Calculated properties

Calculations on a ruthenium-for-copper substitution (Ru_Cu) in chalcopyrite BCuSe2 (1-in-8 replacement) with r2SCAN meta-GGA yield a ΔE_sub of 2.57 eV.

Calculations on orthorhombic CoNi2Pd3Ti6 in Cmmm with EAM (force field) (remark: doubtful: it relaxed to a cell whose proportions differ from the given one's by over 8%) yield a cell volume per atom of 15.4 Å3/atom.

Calculations on a (100)-oriented tetragonal Si2WZr2 surface in P4/mbm (6.7 Å thin film) with HSE06 hybrid DFT (remark: doubtful: it includes the strain energy of another functional's geometry) yield an E_surf of 2.82 J/m2.

With HSE06 hybrid DFT, we obtain for tetragonal H2PdRb2 in I4/mmm a calculated Eg of 1.72 eV.

With HISS+SOC, we obtain for trigonal ClSbTe in P3m1 a calculated Eg of 1.44 eV.

With DFT (PBEsol), we obtain for trigonal CMn6N2 in P-31m (remark: without LO-TO splitting) a highest Γ-point phonon frequency of 665 cm^-1.

Calculations on ZrTiPd2 in P4/mmm with DFT (PBEsol) yield a cell volume per atom of 16.6 Å3/atom.

With HSE06+BSE, we obtain for a two-dimensional (2D) nanosheet of trigonal PbSeTeZn in P3m1 (1-layer slab) an exciton binding energy (lowest direct state) of 0.458 eV and an E_opt (first bright exciton) of 1.499 eV.

Calculations on tetragonal CsNa2Se4Ta in I-42m with MACE-MPA-0 (machine-learned potential) yield a bulk modulus B0 of 19 GPa.

Calculations on a two-dimensional (2D) nanosheet of trigonal As2Se3 (arsenic selenide) in P-3m1 (layer count 3) with r2SCAN+D3(BJ) yield an electron effective mass m* of 0.11 m₀.

Calculations on a two-dimensional (2D) nanosheet of monoclinic In8S3Se3Te2 in Cm (layer count 2) with HISS yield an electron effective mass m* of 0.20 m₀.

With SOGGA, we obtain for a (10-10)-oriented hexagonal AlMgY surface in P63/mmc (4.4 Å thin film) a density of states N(E) averaged over approximately EF ± 0.2 eV of 1.055 states/eV per atom.